Calculated properties

* a free-standing (010) film of 6 cation layers cut from monoclinic (P21/c) ZrO2, at -3% biaxial strain, bare: r²SCAN+rVV10 (remark: not checked against measurements) σ$_{xx}$ of the identically strained bulk (x ∥ 4.98 Å in-plane lattice vector, tensile > 0) -8.19 GPa, normal stress in the film plane at 90° to the 4.98 Å cell edge for bulk material under identical strain (compression negative) -7.41 GPa, absolute off-diagonal in-plane stress σ$_{xy}$ of the equally strained bulk crystal (x ∥ 4.98 Å lattice vector) 2.89 GPa, surface stress f$_{xx}$ (x along the 4.98 Å cell edge, tensile > 0) -1.58 N/m, surface stress in the in-plane direction orthogonal to the 4.98 Å edge of the surface cell (positive values tensile) 0.24 N/m, magnitude of the surface shear stress along the 4.98 Å cell edge 0.58 N/m